When the reaction Hf(NMe2)4 → Hf(NMe2)3* + NMe2* (Hf(NMe2)4 = tetrakis(dimethylamido)hafnium) at a full inhibitor layer of aniline (bound by aniline + OH* → C6H6N* + H2O; 4.6 per nm²), less one molecule per cell, on hydroxylated m-HfO<sub>2</sub>(-111) (2.3 terminal OH/nm², 2.3 bridging OH/nm²) (1.31 nm² cell, gas at 10 Pa) is calculated with transition-state theory on ωB97M-V//r²SCAN+rVV10 (remark: not checked against measurements; from a constrained structure, not a true saddle; with estimated vibrations), the log10 of the rate constant of the reaction from the adsorbed state in s⁻¹ (250 °C) is -31.7.
We ran r²SCAN+rVV10 on the reaction MoO2Cl2 → MoO2Cl* + Cl* at a full inhibitor layer of aniline (bound by aniline → aniline*; 1.3 per nm²), less one molecule per cell, on Ir (111), bare (1.59 nm² cell) (remark: an unconfirmed saddle) and found that its reacting Mo-Cl distance at the transition state is 2.48 Å, its reacting Mo-Ir distance at the transition state is 2.61 Å and its reacting Cl-Ir distance at the transition state is 3.49 Å.
We ran transition-state theory on rev-vdW-DF2//r²SCAN+rVV10 on the reaction [C6H5N]H* + CoCp(CO)2 → [C6H5N]Co(CO)2* + CpH (CoCp(CO)2 = dicarbonyl(cyclopentadienyl)cobalt) at a full inhibitor layer of aniline (bound by aniline → C6H6N* + ½ H2; 2.0 per nm²), less one molecule per cell, on Co (0001), bare (1.47 nm² cell, gas at 10 Pa) (remark: not checked against measurements; a structure isn't fully relaxed; other bonds change too; the product can fall back, so it assumes a further step that takes 1 s; with estimated vibrations) and found that its log10 of the net rate per site in s⁻¹, ignoring competing reactions (150 °C) is -4.7, its log10 of the net rate per site in s⁻¹, ignoring competing reactions (250 °C) is -1.3 and its log10 of the net rate per site in s⁻¹, ignoring competing reactions (350 °C) is 1.7.
When the reaction Mo(NMe2)3* + H2 → MoH(NMe2)2* + HNMe2 (with further changes of bonds) on hydroxylated monoclinic ZrO2(-111), with 4.5 bridging OH per nm², carrying the product of O-H* + Mo(NMe2)4 → O-Mo(NMe2)3* + HNMe2 (1.33 nm² cell) is calculated with r²SCAN+rVV10 (remark: not checked against measurements; a structure isn't fully relaxed; other bonds change too; the precursor's own reaction is doubtful), the desorption energy of the gaseous product is 0.70 eV.
We ran transition-state theory on ωB97M-V//r²SCAN+rVV10 on the reaction [C2H6N]* + Ru(EtCp)2 → EtCp* + [C2H6N]Ru(EtCp) (Ru(EtCp)2 = bis(ethylcyclopentadienyl)ruthenium) at a full inhibitor layer of (dimethylamino)trimethylsilane (bound by SiMe3(NMe2) → SiC3H9* + C2H6N*; 0.7 per nm²) on dried amorphous SiO<sub>2</sub> surface exposing strained Si sites (free OH density 1.4 nm⁻²) (1.45 nm² cell, gas at 10 Pa) (remark: not checked against measurements; a higher saddle may lie on the way; from a constrained structure, not a true saddle; one patch of a glass that a learned potential made; the slab has a lower form; with estimated vibrations) and found that its log10 of the rate constant of the reaction from the adsorbed state in s⁻¹ (250 °C) is -34.3.
When the reaction [C5H7O2]* + Mo(cht)(CO)3 → [C5H7O2]Mo(cht)(CO)2* + CO (Mo(cht)(CO)3 = tricarbonyl(cycloheptatriene)molybdenum) at a full inhibitor layer of acetylacetone (enol) (bound by Hacac → C5H7O2* + ½ H2; 3.4 per nm²) on clean TiN(100) surface (1.78 nm² cell, gas at 10 Pa) is calculated with transition-state theory on r²SCAN+rVV10 (remark: not checked against measurements; from a constrained structure, not a true saddle; its electronic state is in doubt; the final products' energy is unknown; with estimated vibrations), the log10 of the net rate per site in s⁻¹, ignoring competing reactions (150 °C) is -58.0, the log10 of the net rate per site in s⁻¹, ignoring competing reactions (250 °C) is -47.5 and the log10 of the net rate per site in s⁻¹, ignoring competing reactions (350 °C) is -40.4.
We ran r²SCAN+rVV10 on tetrakis(ethylmethylamido)hafnium adsorbed on 4H-SiC(0001) with 1 ML of H (one atop each surface Si) (1.56 nm² cell) (remark: on the hexagonally stacked one of this polytype's two terraces) and found that its shortest distance from the molecule's H to the surface's H is 2.24 Å and its net Bader charge of the adsorbed molecule is -0.01 e.
When the reaction O-H* + Mo(PhEt)2 → O-Mo(PhEt)(PhEt·H)* (Mo(PhEt)2 = bis(ethylbenzene)molybdenum) on amorphous Si<sub>2</sub>N<sub>2</sub>O surface terminated with 1.7 NH<sub>2</sub>, 3.4 OH and 3.4 NH groups per nm² (1.18 nm² cell, gas at 10 Pa) is calculated with transition-state theory on rev-vdW-DF2//r²SCAN+rVV10 (remark: this method missed its lab check on sticking probabilities; a higher saddle may lie on the way; a lower path may exist; an unconfirmed saddle; from a constrained structure, not a true saddle; its edge-sharing tetrahedra may be unusually reactive; one patch of a glass that a learned potential made; the slab has a lower form), the Arrhenius activation energy of the reaction from the adsorbed state (250 °C) is 1.27 eV, the log10 of the rate constant of the reaction from the adsorbed state in s⁻¹ (250 °C) is -0.4, the log10 of the reverse rate constant in s⁻¹ (250 °C) is 7.7 and the log10 of the forward rate per site in s⁻¹, ignoring the reverse reaction (250 °C) is -7.7.
We ran r²SCAN+rVV10 on MoCl5 adsorbed on a full inhibitor layer of (dimethylamino)trimethylsilane (bound by SiMe3(NMe2) + H* → SiC3H9* + C2H7N; 2.3 per nm²) on rutile SnO<sub>2</sub>(110) with 4.7 nm⁻² terminal OH and 4.7 nm⁻² bridging OH (1.29 nm² cell) (remark: sensitive to the slab's thickness) and found that its shortest distance from the molecule's Cl to an inhibitor's H is 2.93 Å, its height of the precursor's Mo above the undisturbed layer's top heavy atom is 3.2 Å and its net Bader charge of the adsorbed molecule is -0.02 e.
When the reaction Si-H* + MoCl5 → Si-Cl* + MoHCl4 at a full inhibitor layer of butanethiol (bound by BuSH + NH2* → C4H9S* + NH3; 3.4 per nm²) on (2×1)-reconstructed Si(100) with each dimer capped by one NH<sub>2</sub> and one H (NH<sub>2</sub> groups all on the same side of the row) (1.18 nm² cell) is calculated with rev-vdW-DF2//r²SCAN+rVV10 (remark: not checked against measurements), the reaction energy (from the separated reactants to the adsorbed products) is -0.49 eV and the reaction energy (from the separated reactants to the separated products) is 0.41 eV.
When the reaction Hf(MeCp)2Me2 → Hf(MeCp)2Me* + Me* (Hf(MeCp)2Me2 = dimethylbis(methylcyclopentadienyl)hafnium) on bare Ru(0001) (1.57 nm² cell, gas at 10 Pa) is calculated with transition-state theory on rev-vdW-DF2//r²SCAN+rVV10 (remark: this method missed its lab check on sticking probabilities; a higher saddle may lie on the way; a lower path may exist; the adsorbed molecule has a nearly broken bond; with estimated vibrations), the log10 of the rate constant of the reaction from the adsorbed state in s⁻¹ (250 °C) is 10.7.
When the reaction C6H9* + H2O → BuCCH + OH* at a full inhibitor layer of 1-hexyne (bound by BuCCH → C6H9* + ½ H2; 6.1 per nm²) on Cu (111), bare (1.48 nm² cell) is calculated with RPBE//r²SCAN+rVV10 (remark: r2SCAN+rVV10 missed its lab check on layers' densities and losses), the transition-state energy (relative to the separated reactants) is 1.92 eV and the reaction energy (from the separated reactants to the adsorbed products) is 1.43 eV.